Calculated properties

Task: estimate the r2SCAN meta-GGA result for ruthenium at the coincidence-lattice interface between the (111) face of Ir and the (0001) face of Ti (most stable site, one solute atom per 1.02 nm², matched at 16:13 surface cells, rotated by 13.9°, Ti strained by 2.7% and 2.7%) (remark: an idealized interface, with no sites tried inside the Ti; the interface's composition is only metastable; a lower structure may exist).
Answer: shortest Ru–Ir interatomic distance involving the solute 2.67 Å, Bader charge of the ruthenium solute 0.36 e, Hirshfeld spin moment of the Ru solute 0.00 μB and V_Vor(Ru solute) 14.0 Å³